K$_{2}$MgH$_{4}$ (100) surface (I4/mmm, #139), 10.0 Å thick film; r2SCAN; surface formation energy 0.4 J m⁻²
SrNiSiN (100) surface (P4/nmm, #129), 7.5 Å thick film; HSE06 (remark: doubtful: it includes the strain energy of another functional's geometry); surface formation energy 1.2 J m⁻²
tetragonal RbK2PtO4(100) surface (I-4m2), 15.8-Å-thick slab; r2SCAN; surface formation energy 0.6 J m⁻²
NbWGe$_{4}$ (110) surface (C2/m, #12), 12.4 Å thick film; MACE-MPA-0 (machine-learned potential); surface formation energy 1.4 J m⁻²
Pd$_{3}$NiCu$_{2}$ (110) surface (P4/mmm, #123), 4.1 Å thick film; PBEsol; surface formation energy 1.9 J m⁻²
In$_{2}$Ga$_{3}$N$_{3}$As$_{2}$ (010) surface (Cm, #8), 7.2 Å thick film; r2SCAN+D3(BJ)-ATM; surface formation energy 0.8 J m⁻²
BaPt4In6 (I-42m), (001) surface, 10.0 Å film; HSE12 (remark: doubtful: it includes the strain energy of another functional's geometry); surface formation energy 1.2 J m⁻²
Fe2CoNi (Pmmm), (110) surface, 8.1 Å film; r2SCAN (remark: doubtful: it includes the strain energy of another functional's geometry); surface formation energy 2.3 J m⁻²
InGa$_{3}$P$_{3}$As (11$\bar{2}$0) surface (R3m, #160), 5.9 Å thick film; HISS (remark: doubtful: it includes the strain energy of another functional's geometry); surface formation energy 0.8 J m⁻²
hexagonal YH3O3 (P63/m), (0001) surface, 5.2 Å film; PET-OMAD-S+D3(BJ) (machine-learned potential); surface formation energy 1.0 J m⁻²
SrCa2Te3 (Immm), (010) surface, 6.4 Å film; HSE06; surface formation energy 0.3 J m⁻²
LaNiBi (110) surface (F$\bar{4}$3m, #216), 4.7 Å thick film; PBEsol; surface formation energy 0.9 J m⁻²
NaLiBe2As2 (P-3m1), (11-20) surface, 9.5 Å film; PBEsol; surface formation energy 0.6 J m⁻²
MgCu$_{2}$GeSe$_{4}$ (100) surface (I$\bar{4}$2m, #121), 5.7 Å thick film; PBEsol+D3 (remark: doubtful: it includes the strain energy of another functional's geometry); surface formation energy 0.7 J m⁻²
BaTiH$_{4}$ (11$\bar{2}$0) surface (R$\bar{3}$m, #166), 5.2 Å thick film; PBEsol; surface formation energy 0.2 J m⁻²
MoSn$_{5}$ (100) surface (I4/mcm, #140), 7.1 Å thick film; PBEsol; surface formation energy 0.8 J m⁻²
Au$_{3}$AgSn$_{2}$ (010) surface (Cmcm, #63), 7.6 Å thick film; PBEsol (remark: doubtful: the cells may differ in a second way, such as a distortion that only some of them made, so their differences needn't come from the stated change); surface formation energy 0.8 J m⁻²
Ga$_{5}$PAs$_{4}$ (100) surface (I$\bar{4}$m2, #119), 4.0 Å thick film; WC (remark: doubtful: it includes the strain energy of another functional's geometry); surface formation energy 0.6 J m⁻²
V5Al (Cmmm), (100) surface, 8.6 Å film; MACE-MPA-0 (machine-learned potential); surface formation energy 2.3 J m⁻²
Y$_{5}$InSe$_{4}$ (001) surface (I4/m, #87), 8.7 Å thick film; r2SCAN+D3(BJ)-ATM; surface formation energy 0.8 J m⁻²
Sr$_{3}$Al$_{2}$Ge$_{2}$ (010) surface (Immm, #71), 4.8 Å thick film; r2SCAN; surface formation energy 0.8 J m⁻²
Ca$_{2}$CuFeO$_{3}$Se (100) surface (P4/nmm, #129), 5.7 Å thick film; r2SCAN; surface formation energy 0.9 J m⁻²
Ta$_{8}$Sn (110) surface (I4/mmm, #139), 20.8 Å thick film; r2SCAN+SOC; surface formation energy 3.0 J m⁻²
K$_{2}$HgCl$_{4}$ (010) surface (C2/m, #12), 6.2 Å thick film; PBEsol; surface formation energy 0.2 J m⁻²
BiSO (100) surface (I4/mmm, #139), 3.9 Å thick film; r2SCAN; surface formation energy 0.4 J m⁻²
IrRhNi$_{2}$Al$_{4}$ (11$\bar{2}$0) surface (R$\bar{3}$m, #166), 6.2 Å thick film; r2SCAN; surface formation energy 1.7 J m⁻²
Au$_{5}$Cu$_{2}$ (001) surface (C2/c, #15), 7.3 Å thick film; r2SCAN (remark: doubtful: the cells may differ in a second way, such as a distortion that only some of them made, so their differences needn't come from the stated change); surface formation energy 1.0 J m⁻²
Pd3Au (I4/mmm), (100) surface, 5.9 Å film; PBEsol; surface formation energy 1.8 J m⁻²
Pt$_{3}$In (0001) surface (P6$_{3}$/mmc, #194), 4.6 Å thick film; PBEsol; surface formation energy 1.5 J m⁻²
CrMo$_{2}$CN$_{2}$ (11$\bar{2}$0) surface (P$\bar{6}$m2, #187), 5.6 Å thick film; PET-OMat-S (machine-learned potential); surface formation energy 2.5 J m⁻²
NiCu$_{3}$ (001) surface (Pmmn, #59), 8.6 Å thick film; LDA (remark: doubtful: it includes the strain energy of another functional's geometry); surface formation energy 2.0 J m⁻²
BaMnWO$_{6}$ (11$\bar{2}$0) surface (P312, #149), 10.2 Å thick film; HSE06; surface formation energy 0.8 J m⁻²